{"formula": "LaSeF", "sg": "P-6m2", "xc": "r2SCAN", "optical dielectric constant": 5.81, "ionic contribution to the dielectric constant": 11.4, "real part of the refractive index": 2.41, "double refraction": 0.098, "R (below Eg)": 0.171, "electronic polarisability [Å³ per formula unit]": 9.44}
{"formula": "r-BN", "xc": "r2SCAN+rVV10 and r2SCAN", "stiffness matrix element C11 [GPa]": 934, "stiffness matrix element C12 [GPa]": 204, "stiffness matrix element C13 [GPa]": -0.7, "stiffness matrix element C33 [GPa]": 38.0, "stiffness matrix element C44 [GPa]": 6.4, "stiffness matrix element C14 [GPa]": 4.0}
{"formula": "BaSrTiO4", "sg": "I4mm", "xc": "HSE06", "optical dielectric constant": 4.32, "real part of the refractive index": 2.08, "double refraction": 0.028, "R (below Eg)": 0.123, "electronic polarisability [Å³ per formula unit]": 12.7}
{"formula": "Ba2Sc2O5", "sg": "P4/mmm", "xc": "HSE06", "optical dielectric constant": 3.88, "real part of the refractive index": 1.97, "double refraction": 0.012, "R (below Eg)": 0.107, "electronic polarisability [Å³ per formula unit]": 16.5}
{"formula": "CdGa4As4Se", "sg": "R3m", "case": "free holes", "xc": "r2SCAN + spin-orbit coupling", "remark": "The undoped crystal's own electrons and holes change the coefficient by 10 μV/K or more up to 10¹⁸ per cm³ at 900 K, and the second set's often at heavier doping and lower temperature too. Those values hang on the gap, and on giving electrons and holes the same relaxation time. r2SCAN usually makes a gap too narrow. HSE06 gives these bands a gap of 1.04 eV", "900 K Seebeck coefficient when doped to 1e+18 carriers per cubic centimeter [μV K⁻¹]": 329, "900 K Seebeck coefficient when doped to 1e+19 carriers per cubic centimeter [μV K⁻¹]": 399, "900 K Seebeck coefficient when doped to 1e+20 carriers per cubic centimeter [μV K⁻¹]": 226, "900 K Seebeck coefficient when doped to 1e+21 carriers per cubic centimeter [μV K⁻¹]": 105}
{"formula": "BaSrMgAsP", "sg": "Cmc2_1", "xc": "HSE06 + spin-orbit coupling", "ni at 900 K [cm⁻³]": 5.6e+15}
{"formula": "CdPtF6", "sg": "R-3", "xc": "r2SCAN", "ε(0)": 5.2}
{"formula": "NiCoCr4S8", "sg": "F-43m", "xc": "HSE06", "optical dielectric constant": 8.64, "real part of the refractive index": 2.94, "double refraction": 0.000, "R (below Eg)": 0.242, "electronic polarisability [Å³ per formula unit]": 41.4}
{"formula": "hexagonal diamond Si", "case": "free holes", "xc": "r2SCAN + spin-orbit coupling", "remark": "The undoped crystal's own electrons and holes change the coefficient by 10 μV/K or more up to 10¹⁸ per cm³ at 600 K and up to 10¹⁹ at 900 K, and the second set's often at heavier doping and lower temperature too. Those values, of which some even have their sign reversed, hang on the gap, and on giving electrons and holes the same relaxation time. r2SCAN usually makes a gap too narrow. HSE06 gives these bands a gap of 0.95 eV", "600 K Seebeck coefficient when doped to 1e+18 carriers per cubic centimeter [μV K⁻¹]": 474, "600 K Seebeck coefficient when doped to 1e+19 carriers per cubic centimeter [μV K⁻¹]": 331, "600 K Seebeck coefficient when doped to 1e+20 carriers per cubic centimeter [μV K⁻¹]": 152, "600 K Seebeck coefficient when doped to 1e+21 carriers per cubic centimeter [μV K⁻¹]": 50}
{"formula": "RbV5S8", "sg": "Cm", "xc": "r2SCAN+U and HSE06", "remark": "signs depend on the cell's orientation", "piezoelectric strain coefficient d31 [pC/N]": 1.4, "piezoelectric strain coefficient d32 [pC/N]": -0.1, "piezoelectric strain coefficient d33 [pC/N]": -0.5, "piezoelectric strain coefficient d34 [pC/N]": -1.2, "piezoelectric strain coefficient d35 [pC/N]": 2.5, "piezoelectric strain coefficient d36 [pC/N]": 2.9}
{"formula": "SiO2", "sg": "C2221", "case": "holes", "xc": "r2SCAN + spin-orbit coupling", "(S²σ/τ)_max at T = 300 K [×10¹⁰ W/(m K² s)]": 13, "(S²σ/τ)_max at T = 600 K [×10¹⁰ W/(m K² s)]": 27, "(S²σ/τ)_max at T = 900 K [×10¹⁰ W/(m K² s)]": 34}
{"formula": "TmMgIn", "sg": "P-62m", "xc": "r2SCAN", "ħΩ_p [eV]": 2.1, "RMS Fermi speed [×10⁶ m/s]": 0.56, "logarithmic average phonon frequency ω_log [meV]": 11, "λ-weighted rms phonon frequency √⟨ω²⟩ [meV]": 14, "EPC constant λ × second moment of the phonon energy ⟨ω²⟩ [meV²]": 20, "phonon energy ħω where cumulative λ(ω) reaches λ/2 [meV]": 12}